Q: What does PBEsol + Kubo-Greenwood give for random substitution of tungsten by ruthenium in W [Im-3m] (mean over directions with stationary atoms, 6.0 defects for every 100 sites of the host lattice)?
A: The ρ_res is 20.0 micro-ohm cm and the residual resistivity per unit defect concentration is 3.3 μΩ cm per % of sites.

Q: What does rev-vdW-DF2//r2SCAN+rVV10 give for the reaction Sb(CH3)3(g) → Sb(CH3)2* + CH3* (dissociative adsorption; the two halves go to facing atoms of two dimer rows) at whichever two nearby dimer atoms give the lowest path (bare Ge and bare Ge) on clean Ge(001) 2×1 (slab model with a 2.56 nm² lateral cell) (remark: r2SCAN+rVV10 missed its lab check on barriers)?
A: The ΔE‡ (from the adsorbed state) is 1.01 eV, the energy of the transition state above the separated reactants is -0.18 eV and the ΔE‡_rev is 1.26 eV.

Task: estimate the r2SCAN+rVV10//rev-vdW-DF2 result for the reaction Ir(hfac)(CO)2(g) + BH3(g) → Ir(s) + BH2OC(CF3)(CHC(CF3)(O))(g) + 2 CO(g) + 1/2 H2(g) (hfac: hexafluoroacetylacetonate) (remark: this method missed its lab check, putting depositions too far uphill).
Answer: ΔE_elec of reaction -0.40 eV, Gibbs free energy of reaction at 200 °C and 1 bar partial pressure of each gas -1.44 eV, Gibbs free energy of reaction at 300 °C and 1 bar partial pressure of each gas -1.65 eV and Gibbs free energy of reaction at 400 °C and 1 bar partial pressure of each gas -1.85 eV

Task: estimate the binary-encounter-Bethe (BEB) theory on G0W0 levels//ωB97X-D3(BJ) result for gaseous BCl2(dmp) (name: dichloro(3-dimethylaminopropyl)borane) (remark: not checked against measurements).
Answer: total electron-impact ionization cross section at 10 eV 0.00295 Å², total electron-impact ionization cross section at 12 eV 0.847 Å², total electron-impact ionization cross section at 15 eV 3.61 Å², total electron-impact ionization cross section at 20 eV 9.33 Å², total electron-impact ionization cross section at 30 eV 17.7 Å² and total electron-impact ionization cross section at 50 eV 24.4 Å²